Relaxed structures from a DFT study of these cases:
- H2O adsorbed on a full inhibitor layer of butanethiol (bound by BuSH + OH* → C4H9S* + H2O; 4.1 per nm²) on amorphous MoO3 with 4.1 OH per nm² (a model of molybdenum's native oxide)
- the reaction C4H9S* + H2O → BuSH + OH* at a full inhibitor layer of butanethiol (bound by BuSH + OH* → C4H9S* + H2O; 4.1 per nm²) on amorphous MoO3 with 4.1 OH per nm² (a model of molybdenum's native oxide)

They can include metastable forms and reference structures, such as a clean host or a free molecule. Learned potentials proposed many of the starting structures, and made any amorphous part.

A slab (C24H54Mo24O69S6), relaxed in r2SCAN+rVV10 with the first 43 atoms held:
177
Lattice="13 0 0 -6.5 11.2583 0 0 0 32.5" pbc="T T F"
O -2.151 4.494 6
O -0.95 9.185 7.229
O 8.567 1.091 7.396
Mo -2.117 4.834 7.626
O -1.539 6.527 7.747
O 6.435 5.624 7.984
O 9.152 5.327 8.115
O -0.499 4.087 8.322
O 10.257 3.019 8.43
O 5.813 8.746 8.506
O 2.169 2.164 8.592
O 3.189 4.625 8.637
Mo -1.074 8.255 8.609
O 0.763 7.199 8.722
Mo 8.963 1.84 8.828
O 2.924 8.847 8.979
O 7.749 3.328 9.081
Mo 7.602 5.463 9.164
O -2.623 8.65 9.317
O 4.824 2.537 9.488
Mo 2.947 3.269 9.6
O 0.022 9.267 9.84
O 9.829 0.616 9.915
O -0.38 1.605 9.937
O 7.693 7.056 9.885
Mo 1.635 8.255 9.87
Mo -0.291 3.282 9.985
O -5.095 9.765 10.029
O 7.378 1.193 10.089
Mo 6.277 8.704 10.109
O -2.503 11.09 10.23
Mo 6.331 2.698 10.397
O 1.331 3.843 10.587
O 6.424 4.612 10.554
O -1.199 6.78 10.633
O 5.244 7.024 10.683
O 5.21 9.742 10.908
Mo -3.538 9.984 10.949
O 9.081 5.018 10.977
O -1.529 3.874 11.064
O 2.178 7.141 11.236
O 3.85 4.557 11.278
O 2.118 9.838 11.312
O 3.042 2.071 11.511
Mo 9.002 0.252 11.623
O 9.073 2.463 11.739
Mo 4.889 5.773 11.89
O -2.706 8.598 11.95
O 5.971 2.459 12.058
Mo 9.666 4.061 12.301
Mo -1.511 7.237 12.255
O 7.349 8.291 12.355
O -4.08 10.883 12.369
O 10.295 0.204 12.683
O 7.495 0.505 12.815
O 0.142 7.743 12.755
O 0.771 1.899 12.918
O 6.144 5.141 13.039
O -2.135 5.752 12.956
O 3.909 6.653 13.102
Mo 2.698 1.634 13.157
Mo 1.938 7.058 13.218
O 11.105 3.109 13.537
O 4.551 0.826 13.649
O 8.603 4.431 13.634
O 1.443 5.595 13.899
Mo 6.28 1.222 13.969
O 3.112 3.026 14.006
Mo 7.17 8.436 14.071
Mo -0.538 2.175 14.191
O -1.898 8.1 14.395
O 2.153 8.218 14.431
O 5.653 9.334 14.358
O 6.597 2.906 14.613
O 7.026 6.795 14.779
O 1.933 0.639 14.917
O 11.862 0.674 14.945
Mo 6.691 4.817 14.88
O -4.421 9.135 14.89
O 6.64 0.336 15.357
O 0.185 3.076 15.417
O 3.039 10.706 15.505
O 5.211 4.927 15.64
Mo 4.616 10.285 15.869
Mo -2.407 8.239 16.039
H 3.047 5.804 16.196
O 7.823 4.802 16.297
O -3.296 6.602 16.287
S -2.257 10.711 16.381
Mo -4.757 11.031 16.479
H 1.409 5.439 16.634
S 4.272 8.084 16.561
O 6.622 10.294 16.567
H 1.91 8.34 16.705
H 2.81 3.428 16.931
O -1.029 8.016 16.985
S 9.554 2.655 17.084
S -1.164 4.92 17.107
C 2.413 5.556 17.051
H 7.581 1.381 17.211
Mo 9.54 4.982 17.274
C 2.675 8.073 17.438
H 7.694 6.971 17.513
C 2.913 4.249 17.644
O 1.709 0.966 17.679
H 6.62 8.329 17.693
H 7.303 3.01 17.834
H 0.467 3.393 17.8
C 7.974 2.15 17.882
H 3.972 4.334 17.911
S -4.107 8.999 17.905
H -0.508 10.713 17.951
S 4.203 11.136 18.004
C 2.436 6.707 18.059
C 7.502 7.856 18.119
C -1.573 10.931 18.068
H 3.722 1.461 18.245
H -1.156 2.793 18.158
C -0.495 3.664 18.234
H 2.726 8.873 18.187
H 5.439 1.758 18.258
C 4.669 1.07 18.616
H 2.369 3.979 18.554
H 1.482 6.761 18.597
H -2.008 10.169 18.714
H 3.208 6.519 18.813
O 9.161 5.187 18.895
H 5.888 9.721 18.887
H 12.834 0.16 19.034
H 6.449 5.552 19.124
H 5.267 6.836 19.22
C 5.519 10.705 19.172
H 8.655 0.689 19.308
C 8.078 1.615 19.304
H 7.061 1.336 19.593
C 7.282 7.482 19.577
C -0.347 4.122 19.674
H 0.329 4.983 19.715
C 6.171 6.444 19.699
H 8.207 7.09 20.009
C 4.607 1.062 20.143
H 1.106 2.579 20.06
H 9.679 2.797 20.124
H -1.312 4.458 20.069
H 7.02 8.375 20.156
H 3.756 3.045 20.329
H 8.098 3.515 20.324
H 3.702 0.523 20.446
C 8.634 2.562 20.356
H 5.512 3.008 20.447
H 3.05 9.834 20.374
C 0.209 2.991 20.537
H 4.34 8.653 20.453
H 5.448 0.493 20.557
H -0.521 2.175 20.564
C 5.013 10.688 20.607
C 4.599 2.47 20.719
H 11.102 0.407 20.88
C 3.987 9.595 20.889
C 5.881 6.066 21.144
H 5.051 5.36 21.213
H 5.889 10.535 21.25
H 6.755 5.602 21.609
C 8.526 1.957 21.749
H 5.62 6.947 21.736
H 9.024 0.985 21.795
H 4.529 2.462 21.809
H 1.294 4.227 21.947
H 7.48 1.8 22.025
C 0.532 3.443 21.954
H -0.354 3.847 22.45
C 3.725 9.408 22.376
H 8.977 2.601 22.506
H 0.909 2.618 22.561
H 2.981 8.631 22.556
H 3.362 10.33 22.835
H 4.641 9.121 22.9

A slab (C20H46Mo24O70S5), relaxed in r2SCAN+rVV10 with the first 43 atoms held:
165
Lattice="13 0 0 -6.5 11.2583 0 0 0 32.5" pbc="T T F"
O -2.151 4.494 6
O -0.95 9.185 7.229
O 8.567 1.091 7.396
Mo -2.117 4.834 7.626
O -1.539 6.527 7.747
O 6.435 5.624 7.984
O 9.152 5.327 8.115
O -0.499 4.087 8.322
O 10.257 3.019 8.43
O 5.813 8.746 8.506
O 2.169 2.164 8.592
O 3.189 4.625 8.637
Mo -1.074 8.255 8.609
O 0.763 7.199 8.722
Mo 8.963 1.84 8.828
O 2.924 8.847 8.979
O 7.749 3.328 9.081
Mo 7.602 5.463 9.164
O -2.623 8.65 9.317
O 4.824 2.537 9.488
Mo 2.947 3.269 9.6
O 0.022 9.267 9.84
O 9.829 0.616 9.915
O -0.38 1.605 9.937
O 7.693 7.056 9.885
Mo 1.635 8.255 9.87
Mo -0.291 3.282 9.985
O -5.095 9.765 10.029
O 7.378 1.193 10.089
Mo 6.277 8.704 10.109
O -2.503 11.09 10.23
Mo 6.331 2.698 10.397
O 1.331 3.843 10.587
O 6.424 4.612 10.554
O -1.199 6.78 10.633
O 5.244 7.024 10.683
O 5.21 9.742 10.908
Mo -3.538 9.984 10.949
O 9.081 5.018 10.977
O -1.529 3.874 11.064
O 2.178 7.141 11.236
O 3.85 4.557 11.278
O 2.118 9.838 11.312
O 3.049 2.078 11.494
Mo 9 0.254 11.617
O 9.057 2.463 11.729
Mo 4.884 5.779 11.893
O -2.709 8.596 11.975
O 5.964 2.469 12.058
Mo 9.653 4.058 12.304
Mo -1.519 7.221 12.259
O -4.104 10.894 12.346
O 7.259 8.328 12.525
O 10.282 0.212 12.687
O 0.138 7.743 12.74
O 7.483 0.507 12.795
O 0.793 1.96 12.929
O -2.124 5.712 12.933
O 6.169 5.188 13.04
Mo 2.696 1.637 13.137
O 3.883 6.624 13.104
Mo 1.906 7.006 13.213
O 11.069 3.06 13.533
O 4.551 0.789 13.582
O 8.587 4.43 13.635
O 1.399 5.509 13.809
Mo 6.256 1.218 13.93
O 3.162 2.993 14.019
Mo -0.552 2.155 14.186
Mo 7.118 8.49 14.236
O 5.383 9.25 14.224
O -1.835 7.896 14.451
O 2.115 8.094 14.491
O 6.542 2.905 14.602
O 1.986 0.55 14.841
O 11.982 0.564 14.819
O -4.241 8.983 14.809
Mo 6.645 4.804 14.879
O 6.955 6.837 14.873
O 6.603 0.311 15.312
O 0.107 3.028 15.468
O 3.015 10.614 15.475
O 5.153 4.939 15.608
Mo 4.609 10.185 15.739
H 2.95 5.979 16.148
Mo -2.403 8.095 16.072
O 6.792 9.734 16.084
O 7.766 4.733 16.296
S -2.266 10.613 16.253
Mo -4.748 10.803 16.31
O -3.312 6.489 16.446
H 1.294 5.588 16.51
H 1.875 8.454 16.694
H 7.837 1.132 16.77
S 9.707 2.55 16.799
H 2.636 3.551 16.757
S 4.244 8.142 16.766
C 2.284 5.682 16.963
O -1.036 7.966 17.052
Mo 9.476 4.8 17.306
O 4.898 11.184 17.334
S -1.206 4.884 17.365
O 1.291 0.636 17.524
H 5.249 1.862 17.544
C 2.769 4.344 17.497
H 7.125 7.528 17.458
C 2.562 8.164 17.491
H 12.308 0.171 17.566
C 8.261 1.736 17.575
H 3.832 4.4 17.743
H 0.398 3.247 17.82
H -0.492 10.787 17.759
H 7.534 2.499 17.859
S -4.013 8.995 17.921
C -1.553 11.015 17.887
C 2.268 6.775 18.035
C 4.715 1.216 18.25
H 3.653 1.463 18.155
H -1.222 2.674 18.228
C -0.525 3.51 18.336
H 2.551 8.926 18.273
H 2.24 4.058 18.41
C 7.625 7.88 18.363
H 9.493 0.221 18.471
H 1.286 6.814 18.522
H -1.968 10.342 18.636
C 8.653 0.858 18.754
H 2.998 6.54 18.819
H 6.045 9.281 18.776
H 7.808 0.186 18.947
O 8.973 4.781 18.907
H 8.104 7.029 18.851
H 5.294 6.878 19.182
C 6.645 8.543 19.319
H 5.765 3.562 19.372
C 5.167 1.496 19.684
H 12.329 1.048 19.763
H 6.181 1.115 19.832
C -0.252 3.85 19.795
H 0.334 4.773 19.839
H 9.888 2.223 19.865
H 1.414 2.491 19.893
C 8.989 1.619 20.028
C 5.126 2.976 20.04
H 4.113 3.375 19.956
C 5.727 7.509 19.965
H 4 8.799 20.139
H 7.193 9.085 20.098
H 8.187 2.331 20.255
H -1.193 4.047 20.32
H 4.527 0.93 20.369
C 0.523 2.725 20.487
H 6.323 6.846 20.602
C -0.291 1.455 20.702
C 4.618 8.162 20.777
H 3.506 11.226 20.997
H 5.472 3.144 21.062
H 0.313 0.676 21.173
C 9.196 0.673 21.201
H 3.966 7.42 21.242
H 11.851 1.65 21.348
H 8.292 0.089 21.394
H 0.881 3.092 21.453
H 5.029 8.793 21.569
H 9.445 1.211 22.117
